Calculated properties

Within GGA-PBEsol, Li6Sr5 (space group Cmmm) is found to have a rigidity modulus of 7 GPa and a Young's modulus E of 18 GPa.